DFT results

PBE0-D3(BJ)//ωB97X-D3(BJ) run on gaseous SiFClI, name: chlorofluoroiodosilyl radical (remark: not checked against measurements) finished: vertical ionization energy = 8.99 eV, vertical electron affinity = 1.92 eV, adiabatic electron affinity = 2.86 eV, anion vertical detachment energy = 3.52 eV
ωB97X-D3(BJ) run on pre-reaction complex of the gas-phase silylation RhCl₃ + SiH₄ → Rh(SiH₃)Cl₂ + HCl, singlet finished: Rh-H distance (shorter additional bond between the two reactants) = 1.54 Å, Rh-H Mayer bond order (shorter additional bond between the two reactants) = 0.64, Rh-H distance (longer additional bond between the two reactants) = 1.84 Å, Rh-H Mayer bond order (longer additional bond between the two reactants) = 0.29, total Hirshfeld charge on the first reactant's atoms = -0.38 e
rev-vdW-DF2 run on gaseous Ga(C7H9N)Cl3 (C7H9N has SMILES Cc1cncc(C)c1), from the crystal with space group P-1, 2 formula units per primitive cell finished: dipole moment = 10.10 D, mean Ga-Cl bond length = 2.168 Å, mean Ga-N bond length = 2.041 Å
rev-vdW-DF2 run on reaction Co(tmeda)(C2H5)Cl* → Co(tmeda)Cl* + C2H5* on Al/Co-terminated CoAl(110), tmeda: tetramethylethylenediamine (remark: this method puts whole depositions too far uphill; the program warned about an electronic state) finished: reaction energy (each species adsorbed separately) = -0.96 eV
LAK on r2SCAN geometries run on a-In–Ga–Zn–O with cation ratio In:Ga:Zn = 4:2:3, Ga atom (bonded to 5 O at 1.85 to 2.23 Å), defect-free, quenched sample 6 (remark: such values missed their lab check; a learned potential made the glass; the sign means little, as η is near 1) finished: quadrupole coupling C_Q of ⁷¹Ga = 10.5 MHz
rev-vdW-DF2 run on PtCl2(CO)2 adsorbed on Si-terminated PtSi(011) (axes b < a < c) (remark: this method missed its lab check on binding energies; a pose with a barely broken bond is lower; some starts fell apart, so it may be short-lived) finished: harmonic free energy of adsorption at 10 Pa (200 °C) = -0.46 eV, harmonic free energy of adsorption at 10 Pa (300 °C) = -0.19 eV, harmonic free energy of adsorption at 10 Pa (400 °C) = 0.07 eV
rev-vdW-DF2//r2SCAN+rVV10 run on previously adsorbate-free (110) face of InP loaded with 6.1 HBr per square nanometer, removal of one surface atom as PBr3(g), 1.47 nm² cell (remark: not checked against measurements; a rebuilt layer, which a real surface needn't reach; an upper bound) finished: removal energy (at the easiest site found, with any ligands taken from the surface) = 3.77 eV
r2SCAN+rVV10//rev-vdW-DF2 run on the reaction ZnCl2* → ZnCl* + Cl* on W(110) (remark: the same calculation in rev-vdW-DF2 missed its lab check; no saddle was found on the path; a reactant or product has no intact minimum) finished: energy of the proposed path's top relative to the gas-phase reactant = -2.49 eV